Computed values

gas-phase insertion WH2Cp2 + SiF2 → WH(SiHF2)Cp2; transition-state theory with Eckart tunneling on ωB97M-V//ωB97X-D3(BJ) (remark: this method missed its lab check on rates; may be far slower at low pressure); log10 of the high-pressure-limit rate constant (cm³ molecule⁻¹ s⁻¹) at 100 °C: -30.3; log10 of the high-pressure-limit rate constant (cm³ molecule⁻¹ s⁻¹) at 200 °C: -27.1; log10 of the high-pressure-limit rate constant (cm³ molecule⁻¹ s⁻¹) at 300 °C: -24.9; log10 of the high-pressure-limit rate constant (cm³ molecule⁻¹ s⁻¹) at 400 °C: -23.4
the gas-phase silylation SiF4 + SiHCl3 → SiCl3SiF3 + HF; transition-state theory with Eckart tunneling on PBE0-D3(BJ)//ωB97X-D3(BJ) (remark: not checked against measurements); log10 of the high-pressure-limit rate constant (cm³ molecule⁻¹ s⁻¹) at 100 °C: -54.1; log10 of the high-pressure-limit rate constant (cm³ molecule⁻¹ s⁻¹) at 200 °C: -45.7; log10 of the high-pressure-limit rate constant (cm³ molecule⁻¹ s⁻¹) at 300 °C: -40.1; log10 of the high-pressure-limit rate constant (cm³ molecule⁻¹ s⁻¹) at 400 °C: -36.2
gas-phase protolysis Ir(EtCp)(CO)2 + HCl → IrCl(CO)2 + EtCpH, EtCpH: 1-ethylcyclopentadiene; transition-state theory with Eckart tunneling on r2SCAN-D4//ωB97X-D3(BJ) (remark: the same calculation in ωB97M-V missed its lab check on rates; a lower saddle may exist); log10 of the high-pressure-limit rate constant (cm³ molecule⁻¹ s⁻¹) at 100 °C: -27.4; log10 of the high-pressure-limit rate constant (cm³ molecule⁻¹ s⁻¹) at 200 °C: -24.5; log10 of the high-pressure-limit rate constant (cm³ molecule⁻¹ s⁻¹) at 300 °C: -22.6; log10 of the high-pressure-limit rate constant (cm³ molecule⁻¹ s⁻¹) at 400 °C: -21.2
IrCl3 + SiHCl3 → Ir(SiCl3)Cl2 + HCl (silylation, gas phase); transition-state theory with Eckart tunneling on ωB97M-V//ωB97X-D3(BJ) (remark: not checked against measurements; overstated, as the saddle lies below the reactants; strong spin-orbit coupling is left out); log10 of the high-pressure-limit rate constant (cm³ molecule⁻¹ s⁻¹) at 100 °C: -9.9; log10 of the high-pressure-limit rate constant (cm³ molecule⁻¹ s⁻¹) at 200 °C: -10.8; log10 of the high-pressure-limit rate constant (cm³ molecule⁻¹ s⁻¹) at 300 °C: -11.4; log10 of the high-pressure-limit rate constant (cm³ molecule⁻¹ s⁻¹) at 400 °C: -11.9
the gas-phase protolysis WOCl3F + HCl → WOCl4 + HF; transition-state theory with Eckart tunneling on PBE0-D3(BJ)//ωB97X-D3(BJ) (remark: the same calculation in ωB97M-V missed its lab check on rates); log10 of the high-pressure-limit rate constant (cm³ molecule⁻¹ s⁻¹) at 100 °C: -19.9; log10 of the high-pressure-limit rate constant (cm³ molecule⁻¹ s⁻¹) at 200 °C: -18.6; log10 of the high-pressure-limit rate constant (cm³ molecule⁻¹ s⁻¹) at 300 °C: -17.7; log10 of the high-pressure-limit rate constant (cm³ molecule⁻¹ s⁻¹) at 400 °C: -17.1
the gas-phase protolysis ZrCl4 + (CH3)3CNH2 → Zr((CH3)3CNH)Cl3 + HCl; transition-state theory with Eckart tunneling on PW6B95-D3(BJ)//ωB97X-D3(BJ) (remark: the same calculation in ωB97M-V missed its lab check on rates); log10 of the high-pressure-limit rate constant (cm³ molecule⁻¹ s⁻¹) at 100 °C: -21.5; log10 of the high-pressure-limit rate constant (cm³ molecule⁻¹ s⁻¹) at 200 °C: -19.9; log10 of the high-pressure-limit rate constant (cm³ molecule⁻¹ s⁻¹) at 300 °C: -18.9; log10 of the high-pressure-limit rate constant (cm³ molecule⁻¹ s⁻¹) at 400 °C: -18.1
oxidative addition IrCl(CO)3(g) + CH4(g) → IrH(CH3)Cl(CO)3(g); transition-state theory with Eckart tunneling on PBE0-D3(BJ)//ωB97X-D3(BJ) (remark: the same calculation in ωB97M-V missed its lab check on rates; may be far slower at low pressure); log10 of the high-pressure-limit rate constant (cm³ molecule⁻¹ s⁻¹) at 100 °C: -32.3; log10 of the high-pressure-limit rate constant (cm³ molecule⁻¹ s⁻¹) at 200 °C: -28.1; log10 of the high-pressure-limit rate constant (cm³ molecule⁻¹ s⁻¹) at 300 °C: -25.4; log10 of the high-pressure-limit rate constant (cm³ molecule⁻¹ s⁻¹) at 400 °C: -23.4
VOCl3 + Si2Cl6 → VO(SiCl3)Cl2 + SiCl4 (silylation, gas phase); transition-state theory with Eckart tunneling on PBE0-D3(BJ)//ωB97X-D3(BJ) (remark: not checked against measurements); log10 of the high-pressure-limit rate constant (cm³ molecule⁻¹ s⁻¹) at 100 °C: -46.7; log10 of the high-pressure-limit rate constant (cm³ molecule⁻¹ s⁻¹) at 200 °C: -40.1; log10 of the high-pressure-limit rate constant (cm³ molecule⁻¹ s⁻¹) at 300 °C: -35.8; log10 of the high-pressure-limit rate constant (cm³ molecule⁻¹ s⁻¹) at 400 °C: -32.8
vapor-phase abstraction reaction of AlH(CH3)2 with fluorine atoms producing AlH(CH2)(CH3) and HF; transition-state theory with Eckart tunneling on PW6B95-D3(BJ)//ωB97X-D3(BJ) (remark: in ωB97M-V at 300 °C it's limited by collisions, so only an upper bound; overstated, as the saddle lies below the reactants; the pair may be trapped as a complex); log10 of the high-pressure-limit rate constant (cm³ molecule⁻¹ s⁻¹) at 100 °C: -9.2; log10 of the high-pressure-limit rate constant (cm³ molecule⁻¹ s⁻¹) at 200 °C: -9.2; log10 of the high-pressure-limit rate constant (cm³ molecule⁻¹ s⁻¹) at 300 °C: -9.1; log10 of the high-pressure-limit rate constant (cm³ molecule⁻¹ s⁻¹) at 400 °C: -9.1
oxidative addition RhCl(PF3)(g) + HF(g) → RhHClF(PF3)(g); transition-state theory with Eckart tunneling on PBE0-D3(BJ)//ωB97X-D3(BJ) (remark: the same calculation in ωB97M-V missed its lab check on rates; needs a change of spin, so may be far slower; another path, which needs no crossing of spins, may set the rate; may be far slower at low pressure); common logarithm of the limiting high-pressure second-order rate constant in cm³/(molecule·s) at 100 °C via the singlet pathway: -17.3; common logarithm of the limiting high-pressure second-order rate constant in cm³/(molecule·s) at 200 °C via the singlet pathway: -16.5; common logarithm of the limiting high-pressure second-order rate constant in cm³/(molecule·s) at 300 °C via the singlet pathway: -15.9; common logarithm of the limiting high-pressure second-order rate constant in cm³/(molecule·s) at 400 °C via the singlet pathway: -15.4
oxidative addition RuCl2(CO)2(g) + CH3CH2I(g) → Ru(C2H5)Cl2I(CO)2(g); transition-state theory with Eckart tunneling on ωB97M-V//ωB97X-D3(BJ) (remark: this method missed its lab check on rates; may be far slower at low pressure; backside and radical paths weren't searched); log10 of the high-pressure-limit rate constant (cm³ molecule⁻¹ s⁻¹) at 100 °C: -20.4; log10 of the high-pressure-limit rate constant (cm³ molecule⁻¹ s⁻¹) at 200 °C: -19.4; log10 of the high-pressure-limit rate constant (cm³ molecule⁻¹ s⁻¹) at 300 °C: -18.7; log10 of the high-pressure-limit rate constant (cm³ molecule⁻¹ s⁻¹) at 400 °C: -18.2
gas-phase ligand exchange Ti(N(CH3)2)2Cl2 + SiH2Cl2 → Ti(N(CH3)2)Cl3 + SiH2ClN(CH3)2; transition-state theory with Eckart tunneling on PW6B95-D3(BJ)//ωB97X-D3(BJ) (remark: not checked against measurements; a lower saddle may exist); log10 of the high-pressure-limit rate constant (cm³ molecule⁻¹ s⁻¹) at 100 °C: -18.9; log10 of the high-pressure-limit rate constant (cm³ molecule⁻¹ s⁻¹) at 200 °C: -18.5; log10 of the high-pressure-limit rate constant (cm³ molecule⁻¹ s⁻¹) at 300 °C: -18.2; log10 of the high-pressure-limit rate constant (cm³ molecule⁻¹ s⁻¹) at 400 °C: -17.9